dysprosium oxysulfide (Dy2O2S) in P-3m1 / r2SCAN+rVV10 / density: 7.96 g/cm³ / energy above competing phases: -119 meV/atom; vs experiment: density 7.88 g/cm³ (X-ray)
Na2CuTaSe4 in Fddd / r2SCAN meta-GGA / density: 4.71 g/cm³ / energy above competing phases: 63 meV/atom / cohesive energy: 3.95 eV/atom